crystal	space group	measured	functional	remark	result
Ba3Mn2Ni4As6	I4/mmm	-	DFT-r2SCAN	-	largest local moment 3.91 μB; magnetisation μ0M 0.00 T; spin polarization ratio at the Fermi energy (absolute value) 0.0 %; min(E_non-FM) − EFM -446 meV per magnetic atom
CrVMoO7	P-1	-	DFT-r2SCAN	-	largest local moment 2.29 μB; magnetisation μ0M 0.00 T; min(E_non-FM) − EFM -7 meV per magnetic atom
VMnO3	Cc	-	DFT-r2SCAN	-	largest local moment 3.76 μB; magnetisation μ0M 1.37 T; spin polarization ratio at the Fermi energy (absolute value) 100 %; min(E_non-FM) − EFM 14 meV per magnetic atom
AcCmTl2Po4	I-4m2	-	DFT-r2SCAN	-	largest local moment 6.91 μB; magnetisation μ0M 0.00 T; min(E_non-FM) − EFM -5.6 meV per magnetic atom
FeMnSr2O6	Fm-3m	-	r²SCAN+U	-	largest local moment 3.59 μB; magnetisation μ0M 0.77 T; spin polarization ratio at the Fermi energy (absolute value) 22 %; min(E_non-FM) − EFM 34 meV per magnetic atom
Mn3AgRbSe4	Cmm2	-	r²SCAN+rVV10	-	largest local moment 4.05 μB; magnetisation μ0M 0.00 T; min(E_non-FM) − EFM -344 meV per magnetic atom
Mn2PbO4	Ama2	-	r²SCAN+U+rVV10	-	largest local moment 3.26 μB; magnetisation μ0M 0.00 T; min(E_non-FM) − EFM -17.7 meV per magnetic atom
NaMnSb	P4/nmm	ordered moment 4.08 μB (PbFCl type, for Mn, extrapolated to 0 K)	DFT-HSE06	-	largest local moment 4.42 μB; magnetisation μ0M 0.00 T; min(E_non-FM) − EFM -260 meV per magnetic atom
RhNiLi2O4	P2/m	-	DFT-r2SCAN	-	largest local moment 1.24 μB; magnetisation μ0M 0.16 T; spin polarization ratio at the Fermi energy (absolute value) 98 %; min(E_non-FM) − EFM 11 meV per magnetic atom
La3DyFe4O12	Pm	-	r²SCAN+U	4f moments left out	largest local moment 3.93 μB; magnetisation μ0M 0.00 T; min(E_non-FM) − EFM -228 meV per magnetic atom
La3MnBi5	P63/mcm	-	DFT-PBE	-	largest local moment 3.76 μB; magnetisation μ0M 0.16 T; spin polarization ratio at the Fermi energy (absolute value) 33 %; min(E_non-FM) − EFM 28 meV per magnetic atom
TlFeSbCl6	P-1	-	r²SCAN+rVV10	the magnetic order is undecided	largest local moment 3.58 μB; magnetisation μ0M 0.18 T; min(E_non-FM) − EFM 0.0 meV per magnetic atom
WCrO4	P-1	-	DFT-PBE	-	largest local moment 2.23 μB; magnetisation μ0M 0.00 T; min(E_non-FM) − EFM -71 meV per magnetic atom
MnMg3O4	Pmn2_1	-	r²SCAN+rVV10	-	largest local moment 3.97 μB; magnetisation μ0M 0.00 T; min(E_non-FM) − EFM -1 meV per magnetic atom
Sn2Mn4La	Cmmm	-	DFT-r2SCAN	-	largest local moment 3.94 μB; magnetisation μ0M 0.00 T; spin polarization ratio at the Fermi energy (absolute value) 0.0 %
TaFeBa2O6	Fm-3m	-	r²SCAN+U	-	largest local moment 4.05 μB; magnetisation μ0M 0.00 T; min(E_non-FM) − EFM -22 meV per magnetic atom